{"formula": "C₉H₁₀N₄O₃", "sg": "P-1", "xc": "HSE06", "computed minimum direct band gap [eV]": 3.98, "computed band-gap energy (incl. SOC) [eV]": 3.90}
{"formula": "Ca1 N2 Th1", "sg": "I4₁/amd", "xc": "HSE06", "computed band-gap energy [eV]": 1.90}
{"formula": "La2 S6 Sc1 V1", "sg": "P2₁/c", "xc": "r²SCAN", "net magnetization [T]": 0.11}
{"formula": "ScTiCo2", "sg": "Fm-3m", "xc": "r²SCAN", "magnetic moment [μ_B/atom]": 0.27}